Computed values

LDA predicts that Ba2Sc2O5 [Ima2] (compare: mixture) has a calculated E_g (LDA) of 2.76 eV. LDA gives BaNiSi [Pnma] (compare: structure) a calculated E_g (LDA) of 0.00 eV.